DFT results

formula; space group; method; result
Th3Ni2B2C3; #139; r2SCAN; "principal EFG component Vzz at the Ni site 4.19 ×10²¹ V/m²; EFG asymmetry parameter η at the Ni site 0.00; magnitude of the Ni quadrupole coupling constant 16.4 MHz; Ni NQR frequency ν_NQR (highest line) 8.20 MHz; principal EFG component Vzz at the B site -1.39 ×10²¹ V/m²; EFG asymmetry parameter η at the B site 0.00"
Sc6PdCu5; #65; r2SCAN; "3d-projected electron count per Sc site in the occupied bands 1.9; normalized first moment of the occupied Sc 3d projected density of states about EF -1.98 eV; 4d-projected electron count per Pd site in the occupied bands 9.3; normalized first moment of the occupied Pd 4d projected density of states about EF -3.79 eV; 3d-projected electron count per Cu site in the occupied bands 9.7; normalized first moment of the occupied Cu 3d projected density of states about EF -3.34 eV"
Hf2Ta4Al3C3; #15; r2SCAN; "density of states at the Fermi level with spin-orbit coupling 0.29 per eV per atom; cohesive energy Ec including the spin-orbit interaction 7.00 eV/atom"
Sr2MgAg3Al4; #115; r2SCAN; "principal EFG component Vzz at the Sr site 2.81 ×10²¹ V/m²; EFG asymmetry parameter η at the Sr site 0.20; magnitude of the Sr quadrupole coupling constant 20.7 MHz; Sr NQR frequency ν_NQR (highest line) 3.44 MHz; principal EFG component Vzz at the Mg site -0.73 ×10²¹ V/m²; EFG asymmetry parameter η at the Mg site 0.00"
PbInPuCl6; #163; r2SCAN+rVV10; "convex hull distance ΔE_hull 80 meV per atom; cohesive energy of the solid 3.68 eV/atom; ρ 4.38 g cm⁻³; spin-orbit-corrected formation energy per atom -1.703 eV/atom"
CaLaFeO4; #107; r2SCAN+U shifted to the HSE06 gap; "direct absorption edge (α = 1 μm⁻¹) 3.80 eV; theoretical optical absorption onset relative to Eg 0.14 eV; direct absorption edge (α = 10 μm⁻¹) 4.28 eV; direct-transition absorption coefficient α(589 nm) 0.00 per μm; theoretical maximum power conversion efficiency of a 0.5 μm thick solar cell from direct absorption 0.3 %"
NaHgAsO4; Cmcm; r2SCAN; "convex hull distance ΔE_hull 0.0 meV per atom; cohesive energy of the solid 3.58 eV/atom; ρ 6.24 g cm⁻³; spin-orbit-corrected formation energy per atom -1.326 eV/atom"
Y6Sn2TeSe3; C2/m; r2SCAN+rVV10; DOS at EF 0.30 per eV per atom
Li3CeBi2S6; #12; r2SCAN; mean atomic volume 22.0 Å^3/atom
CaMgAl; #38; r2SCAN; "optical dielectric constant (real part, 633 nm) -13; ε2 at 633 nm 13"
AcFeN3; #12; r2SCAN; "hole effective mass mh* at 2° from [001] 0.63 m0; mh* (∥ b) 8.6 m0; hole effective mass at 2° from the a* axis 8.9 m0"
Ba3La3Ti4NbO18; R3m; r2SCAN; "convex hull distance ΔE_hull 43 meV per atom; cohesive energy of the solid 6.70 eV/atom; ρ 6.23 g cm⁻³"
Zr2O(AsO4)2; #12; r2SCAN; "Bader volume averaged over Zr sites 10.2 Å3; Bader volume averaged over As sites 7.7 Å3; Bader volume averaged over O sites 16.5 Å3"
RhPtAl2; #139; r2SCAN; formation energy from the elements -1.08 eV/atom
Sr2Pd15Au2; #166; r2SCAN; "CIELAB lightness L* 80; redness (a*) 1; b* 5; CIELAB chroma 5"
TaNbP2; Imm2; r2SCAN; "principal EFG component Vzz at the Ta site -3.02 ×10²¹ V/m²; EFG asymmetry parameter η at the Ta site 0.23; magnitude of the Ta quadrupole coupling constant 231 MHz; Ta NQR frequency ν_NQR (highest line) 49.3 MHz; principal EFG component Vzz at the Nb site -1.92 ×10²¹ V/m²; EFG asymmetry parameter η at the Nb site 0.28"